tetragonal Ca3Mn2O7
functional: DFT-r2SCAN
bulk modulus: 173 GPa

Ti3Fe (space group Immm)
functional: DFT-r2SCAN
bulk modulus: 120 GPa

Ba2La2Se5 (space group Cmcm)
functional: r2SCAN+rVV10
bulk modulus: 46 GPa

LiSrP (space group P63/mmc)
functional: r2SCAN+rVV10
bulk modulus: 49 GPa

SrCu23O24 (space group P-1)
functional: r2SCAN+U
bulk modulus: 110 GPa

Y2Te5O13 (space group P-1)
functional: DFT-r2SCAN
bulk modulus: 38 GPa

Y2Zn15Al2 (space group R-3m)
functional: DFT-r2SCAN
bulk modulus: 95 GPa

Rb3Mo15Se17 (space group P63/m)
functional: DFT-r2SCAN
bulk modulus: 34 GPa

Pd5Si2 (space group C2/c)
functional: DFT-r2SCAN
bulk modulus: 166 GPa

BaMg4Si3 (space group P4/mmm)
functional: DFT-PBEsol
bulk modulus: 55 GPa

LuFe6Sn6 (space group P6/mmm)
functional: DFT-r2SCAN
bulk modulus: 105 GPa

HfTaPd6 (space group P63/mmc)
functional: DFT-r2SCAN
bulk modulus: 211 GPa

Zr2Ga3 (space group Fdd2)
functional: DFT-r2SCAN
bulk modulus: 122 GPa

Hg4CdTeSe4 (space group R3m)
functional: r2SCAN+rVV10
bulk modulus: 51 GPa

dolomite CaMg(CO3)2 (space group R-3)
functional: r2SCAN+U
bulk modulus: 99 GPa
measured: bulk modulus = 90.7 GPa (dolomite, powder, K0' = 4, high-pressure X-ray diffraction)

Ti47In16Sb (space group Cm)
functional: DFT-r2SCAN
bulk modulus: 99 GPa

Rb2NaInCl6 (space group Fm-3m)
functional: r2SCAN+rVV10
bulk modulus: 26 GPa

CCl2F2 (space group Fdd2)
functional: r2SCAN+rVV10
bulk modulus: 9 GPa

LuCuIn (space group P-62m)
functional: DFT-r2SCAN
bulk modulus: 90 GPa

ZrTi3As2 (space group I4mm)
functional: DFT-r2SCAN
bulk modulus: 143 GPa

Zr15GeO32 (space group P1)
functional: DFT-PBEsol
bulk modulus: 214 GPa

Y3Si4 (space group Immm)
functional: DFT-r2SCAN
bulk modulus: 96 GPa

Ir8As23N (space group Pm)
functional: DFT-r2SCAN
bulk modulus: 141 GPa

MgPSe2S (space group C2/m)
functional: r2SCAN+rVV10
bulk modulus: 29 GPa

CsYHgTe3 (space group Cmcm)
functional: r2SCAN+rVV10
bulk modulus: 22 GPa

Er2ZnS4 (space group Pnma)
functional: DFT-r2SCAN
bulk modulus: 74 GPa

Li3InO3 (space group P-31c)
functional: DFT-r2SCAN
bulk modulus: 106 GPa

HfZn (space group Pm-3m)
functional: DFT-r2SCAN
bulk modulus: 126 GPa

RbBS3 (space group P21/c)
functional: r2SCAN+rVV10
bulk modulus: 22 GPa

Ca5Cr3O12 (space group Pnma)
functional: DFT-r2SCAN
bulk modulus: 64 GPa

calcium ferrite-type CaAl2O4 (space group Pnma)
functional: DFT-r2SCAN
bulk modulus: 205 GPa

Tb3ThN4 (space group Cmmm)
functional: DFT-r2SCAN
bulk modulus: 174 GPa